Simulation summary

| crystal | case | functional | remark | result |
|---|---|---|---|---|
| amorphous SiO2 with 4.1 OH per nm² | reaction O-H* + GeCl4 → O-GeCl3* + HCl, 1.45 nm² cell | optB88-vdW//r2SCAN+rVV10 | not checked against measurements; one patch of a glass that a learned potential made; the slab has a lower form | reaction energy from the separated reactants to the adsorbed products -0.28 eV; ΔE$_{rxn}$ (separated reactants → separated products) 0.10 eV; gaseous product desorption energy 0.38 eV |
| the reaction Si(CH3)3(OC(CF3)(CHC(CF3)(O)))* → hfac* + Si(CH3)3* on Ru(0001) | hfac: hexafluoroacetylacetonate | optB88-vdW//rev-vdW-DF2 | not checked against measurements | energy of reaction with all species adsorbed separately 0.21 eV |
| surface reaction Al(CH$_3$)$_2$Cl_ads → Al(CH$_3$)$_2$_ads + Cl_ads on single-crystal Mo(321) | - | RPBE//rev-vdW-DF2 | this method puts whole depositions too far uphill | energy of reaction with all species adsorbed separately -0.96 eV |
| ALD surface step SiH$_4$* + Cl* → SiH$_3$* + HCl* on Rh(111) with 4.0 nm⁻² of preadsorbed Cl | 1.01 nm² cell | r2SCAN+rVV10//rev-vdW-DF2 | not checked against measurements; an adsorbed state may be short-lived; it may split as it lands; the slab's lower magnetic state isn't used | energy of reaction with all species adsorbed separately -1.01 eV |